Calculations on the (11-20) face of ordered Cd0.8Zn0.2S [R3m] (8.1 Å thick) with hybrid DFT (HSE06) yield a surface energy γ of 0.4 J/m².

Calculations on Ga substituting for Au (Ga_Au) in Zr2AuAl2 [C2/m] (substitution level 1/6) with hybrid DFT (HSE06) yield a substitution energy E_sub of 0.1 eV.

Calculations on Cs2ZrI3Cl3 [Fmm2] with DFT-PBEsol yield a calculated largest E_g near the Fermi energy of 1.760 eV and a calculated HOMO-LUMO gap of 1.760 eV.

With HSE12s+SOC, we obtain for the (110) face of ordered CdSe0.5Te0.5 [Pmc2_1] (11.5 Å thick) (remark: doubtful: it includes the strain energy of another functional's geometry) a surface energy γ of 0.2 J/m².